First-principles data

When decohesion between adjacent (11-20) planes in Si₃N₄ (P6₃/m, #176) (structure type: β-Si₃N₄, cut: atoms of one plane split between the two sides, termination: N on both) is calculated with r2SCAN meta-GGA, the longitudinal elastic constant normal to the plane is 440 GPa.